{"formula": "CdBe₆S₇", "sg": "R3m", "xc": "SevenNet-0 (machine-learned potential)", "G_VRH [GPa]": 37.40, "Hill-averaged Young's modulus [GPa]": 97.93, "C11 [GPa]": 136.6, "C12 [GPa]": 51.90, "C13 [GPa]": 56.08, "C33 [GPa]": 173.7}
{"formula": "Ca₄Ag₃AuAs₄", "sg": "Imm2", "xc": "r2SCAN", "density of states within about 0.4 eV of the Fermi energy [states/eV per atom]": 0.039}
{"formula": "Zr4Mo4Al3Ga", "sg": "Amm2", "case": "+2.4% biaxial strain in the (001) plane, other dimensions held", "xc": "PET-OMat-S (machine-learned potential)", "strain energy per atom [meV per atom]": 19.65, "direction-averaged in-plane stress σip (positive for tension) [GPa]": 6.850}
{"formula": "PbLaNaSeTe₂", "sg": "Cmcm", "xc": "LDA", "computed lowest direct band-gap energy E_dir [eV]": 1.190}
{"formula": "LaPtIn₃", "sg": "Fmm2", "xc": "HSE06", "density of states within about 0.4 eV of the Fermi energy [states/eV per atom]": 0.400}
{"formula": "B₂SbAs", "sg": "P-4m2", "xc": "GLLB-SC", "computed band gap [eV]": 1.2}
{"formula": "MgCdHgS₃", "sg": "P3m1", "xc": "PBEsol", "mean atomic volume [Å³ per atom]": 24}
{"formula": "MgHfIrTl", "sg": "F-43m", "xc": "WC", "directional harmonic mean hole mass ⟨1/mh*⟩⁻¹ [mₑ]": 0.465}